At the r2SCAN level, MnNi₅ (Cmmm, No. 65) (applied [100]–[010] shear of +3.38%) shows a net magnetic moment of 1.17 μB/atom.
According to HSE06+D3(BJ), ScAlSb₂S₆ (R3m, No. 160) has a formation energy of -1.01 eV/atom.
At the PET-OMat-S (machine-learned potential) level, wolframite-type InVO₄ (P2/c, No. 13) shows a mean lattice thermal conductivity at 300 K of 5.474 W/(m K) and a mean lattice thermal conductivity at 300 K with a single isotope of each element of 5.478 W/(m K).
At the r2SCAN+rVV10 level, Sc₃NiCu₂ (Cmmm, No. 65) ((001) plane strained biaxially by -3%) shows a density of states within about 0.2 eV of the Fermi level of 0.639 states/eV per atom and a mean in-plane stress, positive in tension of -4.808 GPa.